Computed values

- gas-phase insertion pathway from SiCl(CH3)3 + SiHCl to CH3SiHClSiCl(CH3)CH3: ωB97M-V//ωB97X-D3(BJ) Eckart tunneling correction factor for the highest transition state at 100 °C 1.1, Eckart tunneling correction factor for the highest transition state at 200 °C 1, Eckart tunneling correction factor for the highest transition state at 300 °C 1, Eckart tunneling correction factor for the highest transition state at 400 °C 1
- α-aluminum(III) oxide (R-3c, rhombohedral), complex of substitutional chlorine on the oxygen site and substitutional fluorine on the oxygen site, most stable configuration of each charge state: DFT-HSE06 (remark: the pair may not be bound; not checked against measurements) formation energy relative to the unstrained crystal at -1.5% hydrostatic volume strain, charge +2, Fermi energy at the valence band edge 376 meV, formation energy relative to the unstrained crystal at +1.5% hydrostatic volume strain, charge +2, Fermi energy at the valence band edge -372 meV, E_form(ε_biax = -2%) − E_form(ε_biax = 0), (001) plane, q = +2, EF = EV 703 meV, E_form(ε_biax = +2%) − E_form(ε_biax = 0), (001) plane, q = +2, EF = EV -274 meV, formation enthalpy change of the defect in charge state +2 with uniaxial loading along [100] to -1% strain, preferred orientation, Fermi energy at the valence-band edge 102 meV, formation enthalpy change of the defect in charge state +2 with uniaxial loading along [100] to +1% strain, preferred orientation, Fermi energy at the valence-band edge -91 meV
- O interstitial close to the Si(001)/Al2O3 interface, 1.9 Å into the Si from interface 2, lower (001) face of Si against Al2O3, bonded to 2 Si at charge 0 and to 2 Si at charge -2: DFT-r2SCAN (remark: one site in one model; a metastable level in HSE06; its rebonding leaves an atom further out short of a bond; its depth differs with its charge; the same calculation in HSE06 missed its lab check) Et − Ev (0/-1), Si 0.76 eV
- vacancy-compensated La-doped Pca2₁ HfO2, La on 6.25% of cation sites and vacancies on 1.56% of O sites, epitaxially strained to the (111) plane of the polar phase at -2% biaxial strain, in its own lowest-energy orientation, single Hf30La2O63 SQS: r²SCAN+rVV10 mean net Bader charge of La 2.14 e, mean net Bader charge of Hf 2.72 e, mean net Bader charge of O -1.36 e
- MoHCp(CO)3 adsorbed on Mo(110) precovered with 11.4 H per nm², periodic surface cell of 1.75 square nanometres: rev-vdW-DF2 (remark: it may split as it lands) d_max(C-O) within the adsorbate 1.36 angstrom, Mo–H bond length in the adsorbate 2.06 angstrom
- bare monoclinic ZrO2(-111), C atom (bonded to H, 2 C and Ru; one of 7 alike) of intact adsorbed Ru(EtCp)2, coverage 0.75 per nm²: PBEsol ΔSCF on r²SCAN+rVV10 geometries (remark: not checked against measurements) core-level C 1s binding-energy shift (relative to C bonded to H, 2 C and Ru in gaseous Ru(EtCp)2, a mean over 7 such atoms) 0.12 eV
- SiO2(101) (α-cristobalite, 4.9 OCH3 nm⁻²), surface C atom (bonded to 3 H, and to Br of the adsorbate; 0.4 Å above the adsorbate-free surface's top heavy atom) beside reacted HBr (split into CH3Br (with CH3 from the slab, with no bond to the surface) and H (on O)), adsorbed at a surface density of 0.61 × 10¹⁴ per cm²: r²SCAN on r²SCAN+rVV10 geometries (remark: other products may be lower) ground-state QTAIM charge of C -0.08 e, Bader charge of C with the core hole (hole charge included) -0.99 e
- Si(100)-(2×1) with Cl-saturated dimers (1 Cl on each dimer Si), one impact of a neutral 25 eV Cl atom, impinging normally, impact parameters 1.91 Å (Si, 1.2 Å below the top) and 0.14 Å (Si, 2.5 Å below the top), slab 0 K, depth below the host's uppermost atom, negative if above: r²SCAN molecular dynamics (remark: the slab is thin for this impact; one trajectory, not a mean) projectile depth after 0.8 fs -4.55 angstrom, projectile depth after 6.1 fs -3.92 angstrom, projectile depth after 11.5 fs -3.29 angstrom, projectile depth after 16.9 fs -2.66 angstrom, projectile depth after 22.4 fs -2.03 angstrom, projectile depth after 27.9 fs -1.40 angstrom
- amorphous In-Zn oxide (In:Zn = 5:1), In atom (bonded to 6 O; 2.62 Å from the defect) at interstitial H (charge +1; as a hydroxyl; nearest metals In at 2.6 Å, In at 2.6 Å, In at 2.6 Å, In at 2.8 Å and Zn at 2.8 Å): HSE06 on r²SCAN geometries (remark: such values missed their lab check, which had only other elements; a learned potential made the glass; includes a lasting rearrangement of the glass) quadrupole coupling constant C_Q of ¹¹⁵In -193 MHz
- In replacing Hf near the interface of an amorphous HfO2 layer on amorphous In2O3, interface 1, 0.4 Å into amorphous HfO2, O coordination 6, Fermi energy at the top of the a-In2O3 valence band, referenced to tetragonal In and hcp Hf: HISS (remark: one site in one model; a hybrid's energy for a metal is a doubtful reference; not checked against measurements) formation energy for a defect charge of +1 5.11 eV, formation energy for a defect charge of 0 7.62 eV
- hydroxylated bixbyite Y2O3(111) substrate with 3.1 × 10¹⁴ bridging OH groups/cm², Mo atom (in ClMoO2; bonded to 2 O and Cl, and to 2 O of the surface) of reacted MoO2Cl2 (split into ClMoO2 (on O and Y) and Cl (on Y)), adsorbed at a surface density of 0.52 × 10¹⁴ per cm²: HSE06 ΔSCF on r²SCAN+rVV10 geometries (remark: its lab check passed, but had no case like this; its calibration, in a metal, may not carry over; other products may be lower; less sure, as electrons probably drifted into a level that the hole pulls down; functionals disagree widely; less sure for a transition metal in a compound) Mo 3d5/2 core-level binding energy (CLBE, from the surface's pre-adsorption vacuum level, aligned to one measured peak) 236.86 eV
- monoclinic hafnium(IV) oxide (P2_1/c, monoclinic), complex of substitutional tin on the hafnium site and copper in an interstitial position, most stable configuration of each charge state: DD-r²SCAN (remark: not checked against measurements) P_min (q = -1, EF at VBM), lowest principal value of the elastic dipole tensor Pij (P > 0 for expansion) 21.0 eV, elastic dipole tensor, middle principal component, q = -1, EF at VBM, positive if the defect expands the lattice 27.9 eV, maximum principal elastic dipole, charge -1, EF − E_VBM = 0 (positive for expansion) 29.5 eV